Formula & System & Method & Remark & Result \\
\hline
bare, unpassivated (001) surface of the monoclinic polymorph of HfO$_{2}$ & surface O atom (bonded to 4 Hf; 2.8 Å below the adsorbate-free surface's top heavy atom) beside reacted H2O (split into OH (on Hf) and H (on O)), coverage 0.95 × 10¹⁴ cm⁻² & r2SCAN+rVV10 & the surface is metastable, as it has a lower form; other products may be lower & minimum bond distance r$_{min}$(O–Hf) 2.07 Å; longest O–Hf bond length 2.44 Å \\
CO$_{2}$(a) → CO(a) + O(a) on the Ru(10$\bar{1}$5) facet & - & rev-vdW-DF2 & - & r(O···C) of the scissile bond in the transition structure 1.83 Å; imaginary frequency of the transition state (magnitude, rigid slab) 461 cm⁻¹; transition-state net Bader charge of the adsorbate -1.21 e; zero-point vibrational energy correction to the forward reaction barrier -0.06 eV \\
OH-covered amorphous SiO$_{2}$ (4.1 nm⁻²) & etch step (*O)3Si(OH) + HF(g) + HF(g) → (*O)2SiF(OH) + *OH + HF(g) (HF breaking the Si-O back bond, with a second HF as the proton's relay), site with one Si atom initially bonded to four O atoms (1.59, 1.61, 1.64, 1.65 Å), 1.45 nm² surface cell & RPBE//r2SCAN+rVV10 & not checked against measurements; one patch of a glass that a learned potential made; one site of one small amorphous model; the surface is metastable, as it has a lower form & total co-adsorption energy of the two molecules in the initial state, negative for binding -0.76 eV; overall reaction energy, separated reactants to separated products 0.32 eV; reaction energy from the separated reactants to the separated products, at the best site found -1.25 eV; energy of the adsorbed product state with respect to the separated reactants 0.24 eV \\
antipolar orthorhombic (Pbca) Hf0.5Zr0.5O2 with Ca on 3.12% of the cation sites and compensating vacancies on 1.56% of the O sites & clamped to the polar phase's (111) plane at +2% biaxial strain, in its own lowest orientation, one quasi-random Zr16Hf15CaO63 cell & HSE06 on r2SCAN+rVV10 geometries & not checked against measurements & computed energy band gap (counting any defect levels) 5.44 eV \\
SOCl$_{2}$ on β-Si$_{3}$N$_{4}$(0001) with surface coverages of 6.0 NH$_{2}$/nm² and 6.0 NH/nm² & molecularly adsorbed at 0.67 per nm² & RPBE-D3//r2SCAN+rVV10 & not checked against measurements & E$_{ad}$ (negative values indicate attraction to the surface) -0.81 eV \\
CHCHCCHCHC on the (0001) surface of cobalt & - & RPBE//rev-vdW-DF2 & the same calculation in rev-vdW-DF2 missed its lab check & formation energy (reference species: CH$_{4}$(g), H$_{2}$(g)) 8.91 eV \\
the gas-phase dissociative ionization e⁻ + ZrF3Cl → ZrF2Cl⁺ + F + 2 e⁻ & - & B2GP-PLYP-D3(BJ)//ωB97X-D3(BJ) & not checked against measurements & reaction threshold energy from thermochemistry at 0 K 14.56 eV \\
amorphous InGaZnO$_{4}$ & O atom (bonded to 1 In, 1 Ga and 2 Zn at 1.90 to 2.19 Å), defect-free, melt-quenched sample 1 & DFT (r2SCAN) & such values missed their lab check; a learned potential made the glass & oxygen-17 quadrupolar coupling C_Q 2.37 MHz; quadrupole asymmetry parameter η 0.29 \\
the aqueous equilibrium [Ca(H2O)8]²⁺ + C4H4O6²⁻ ⇌ [Ca(C4H4O6)(H2O)5] + 3 H2O & ligand, in any protonation state: L-tartrate & r2SCAN-D4/SMD//B3LYP-D4 with 12 explicit outer waters & the same calculation in ωB97M-V/SMD missed its lab check; the method's mean absolute error on like measurements is 1.9 log units & lg K for complex formation at 25 °C 7.6 \\
gaseous Rh(C4H6)⁺ & singlet, cation of: (butadiene)rhodium & ωB97X-D3(BJ) & - & zero-point energy 2.435 eV \\
Ca and Ta co-doped wurtzite GaN (4.17% and 2.08% of cation sites, respectively) & fully relaxed, single Ga$_{45}$Ca$_{2}$TaN$_{48}$ SQS & r2SCAN+rVV10 & not checked against measurements & ε$_{⊥}$^S (static, E ⊥ c) 9.93; static dielectric tensor component ε$_{33}$ at fixed strain 11.09 \\
sublimation Sb2Cl10(s) → Sb2Cl10(g) (SMILES [Cl][Sb-]1([Cl])([Cl])([Cl])[Cl+][Sb-]([Cl])([Cl])([Cl])([Cl])[Cl+]1) & 4 formula units per primitive cell of the P21/c molecular crystal & r2SCAN+rVV10//rev-vdW-DF2 & the same calculation in rev-vdW-DF2 missed its lab check on differences between like compounds & static sublimation energy without vibrational contributions 116.9 kJ mol⁻¹; ΔH$_{sub}$(298 K) 111.9 kJ mol⁻¹ \\
pristine RuAl (110) facet & Ru atom (in O3Ru; bonded to 3 O, and to 2 Ru of the surface) of reacted RuO4 (split into O2Ru (on Al and Ru) and 2 × O (on Al and Ru)), coverage 1.00 × 10¹⁴ cm⁻² & r2SCAN ΔSCF on r2SCAN+rVV10 geometries & not checked against measurements; other products may be lower; less sure for a transition metal in a compound & XPS chemical shift of Ru 3d5/2 vs. Ru bonded to 4 O in RuO$_{4}$(g) (adsorbate-free surface work function added) -9.96 eV; Ru 3d5/2 BE shift due to initial-state effects, relative to Ru with bonds to 4 O in RuO$_{4}$ vapor, with the adsorbate-free surface's WF added -5.72 eV; screening contribution ΔE$_{scr}$ to the Ru 3d5/2 XPS shift from Ru with 4 O nearest neighbours in RuO$_{4}$ vapour, after adding the surface's pre-adsorption work function -4.24 eV \\
the reaction SiCH3* + H* → CH4* + Si* on Cu(111) & - & RPBE//rev-vdW-DF2 & only an estimate, as no saddle converged & activation energy relative to the separately adsorbed reactants 2.33 eV \\
gas-phase reaction WCl5(OSiMe3) → WCl5 + OSiMe3 & - & PBE0-D3(BJ) & not checked against measurements; spin-orbit coupling is treated only roughly & DH_298 (bond dissociation enthalpy) 330.0 kJ mol⁻¹; molar reaction entropy Δ_rS_m at 298 K and 1 bar 188 J/(mol K) \\
isolated K⁰–I⁰ atom pair & lowest-lying electronic state obtained & scalar-relativistic r2SCAN & - & E(next) − E(lowest) for the electron configurations found at R = 1.6 Å 0.83 eV \\